| Formula | Symmetry | Case | Theory | Result |
|---|---|---|---|---|
| KLiPt | P6_3/mmc | - | r2SCAN | volume 24.7 Å³ per atom |
| AlAs2Cs2Na | Ibam | - | HSE06 | computed least direct gap 2.29 eV |
| KOsF6 (potassium hexafluoroosmate(V)) | R-3 | - | r²SCAN+rVV10 | density 5.11 g/cm³; energy above competing phases -148 meV/atom; cohesive energy 4.28 eV/atom |
| CuReN2 | P-6m2 | - | r2SCAN | computed band gap 0.67 eV |
| AlCaHSi | P3m1 | - | r2SCAN | density 2.29 g/cm³; energy above competing phases 5 meV/atom; cohesive energy 3.64 eV/atom |
| CsPtTl | Pnma | - | r2SCAN | density 9.80 g/cm³; cohesive energy 2.97 eV/atom; states at Fermi level 0.259 per eV per atom |
| Cs2KMnO4 | P2_1/m | - | r²SCAN+U | formation energy -1.81 eV per atom |
| CdGeP2 (cadmium germanium phosphide) | Pna2_1 | gap: HSE06, wavelength: 589, thickness: 500 | r²SCAN+D4 | computed Kane energy of the transition across the least direct gap 3.99 eV |
| Ra2BaUO6 | P21/c | - | PBEsol | volume 18.7 Å³ per atom |
| La2MoO6 | Ccce | - | r2SCAN | formation energy -3.18 eV per atom |
| SrFe2Si2 | I4/mmm | - | r2SCAN | shear modulus 54 GPa; Young's modulus 122 GPa |
| LuMgO6V2 | Pc | - | r²SCAN+U | largest atomic moment 1.38 μB; magnetisation 0.00 T; lead of parallel spins over the best other order -8 meV per magnetic atom |
| AgI4Na2 | Cm | - | r²SCAN+rVV10 | formation energy -0.89 eV per atom |
| BrPtS | C2/m | - | r²SCAN+rVV10 | volume 23.2 Å³ per atom |
| BeCuTi | Imma | - | r2SCAN | formation energy -0.19 eV per atom |
| L12 Pd3Y | Pm-3m | (111) facet | r2SCAN | surface energy 1.49 J/m² |
| Ba2FeO3 | Pnma | - | r²SCAN+U | computed least direct gap 2.11 eV |
| Ba13O | R3 | no spin | r2SCAN | formation energy -0.36 eV per atom |
| IrNi2W | Pmmn | - | r2SCAN | volume 12.7 Å³ per atom |
| CuHgI6In | Cc | - | r²SCAN+rVV10 | magnetic moment 0.00 μB per atom |
| In2SSe | R3m | - | r2SCAN | magnetic moment 0.00 μB per atom |
| Pd2SSe3 | P-3m1 | - | r²SCAN+rVV10 | volume 19.3 Å³ per atom |
| FSbSe2Sr | P4/nmm | - | rev-vdW-DF2 | volume 24.2 Å³ per atom |
| Bi4Cd4La | P-3m1 | - | r2SCAN | volume 34.4 Å³ per atom |
| Cr2F6Rb | C2/m | - | r²SCAN+U | computed least direct gap 0.83 eV |
| Al3CuZr2 | P6_3/mmc | non-spin-polarized | r2SCAN | formation energy -0.56 eV per atom |
| TlPb2ScS4 | Cmmm | - | r²SCAN+rVV10 | formation energy -1.11 eV per atom |
| Na2(N3)F | C2/c | - | HSE06 | computed band gap 5.59 eV |
| Ba2Cl6Pb | P31c | - | r²SCAN+rVV10 | volume 28.3 Å³ per atom |
| FMn2Sb | P4/mmm | - | r²SCAN+rVV10 | density 5.73 g/cm³; cohesive energy 3.68 eV/atom; states at Fermi level 0.128 per eV per atom |
| Br12Li5Tl3 | P1 | - | HSE06 | computed least direct gap 2.47 eV |
| O6Pa2V | C2/m | - | r2SCAN | density 9.08 g/cm³; cohesive energy 7.30 eV/atom; states at Fermi level 0.29 per eV per atom |